DFT results

At the transition-state theory on r2SCAN+rVV10 (no better than guessing on published processes) level, the initial uptake of MoCl5 after the inhibitor pyridine (100 Pa; a full layer wherever it stays) on bare Mo(110) as against amorphous TiO2 with 4.1 × 10¹⁴ OH/cm² (precursor partial pressure 10 Pa) (remark: this method missed its lab check on sticking probabilities; first steps on ideal surfaces, not a film's selectivity; one patch of a glass that a learned potential made; this approach missed its lab check on selectivity; uptake on Mo(110) may be too high) shows a log10 of the Mo(110)/TiO2 uptake rate ratio at 250 °C of 0.0 and a log10 of the Mo(110)/TiO2 uptake rate ratio at 400 °C of 0.1.